DFT results

formula  symmetry  theory  enthalpy of formation [eV/atom]
Sr3PtAg  Cmmm  DFT (r2SCAN)  -0.45
BaLaAuTe3  Pnma  r²SCAN+rVV10  -1.53
InBrCl4  C2/c  r²SCAN+rVV10  -0.97
Ni2PtSi  Fmmm  DFT (r2SCAN)  -0.46